- ZrSi2 in contact with Si(110), with Sr segregated at the interface: DFT (r2SCAN) interfacial energy γ 0.91 J/m^2
- α-FeSi2 on Si(001), with segregated N: DFT (r2SCAN) interfacial energy γ 0.96 J/m^2
- amorphous Hf0.5Zr0.5O1.22N0.52 on GaN: r²SCAN with hybrid band edges (remark: a learned potential made the glass; this method failed a lab check: barrier for electrons) conduction band offset (barrier for electrons) 0.575 eV
- 1L-PbI2 contacted by PdBi2: r²SCAN+rVV10 Wad (unrelaxed) 0.229 J/m^2, interlayer distance 3.707 Å, WF of the contact 3.815 eV, shift of the vacuum level caused by the 2D overlayer 0.016 eV